{"compound": "chromium neptunium selenide CrNpSe4", "space_group": "P2/m, monoclinic", "method": "r2SCAN+rVV10", "exfoliation energy [meV/Å^2]": 19.1, "exfoliation energy E_exf [meV atom⁻¹]": 78, "ionisation energy I of the free-standing layer [eV]": 6.03}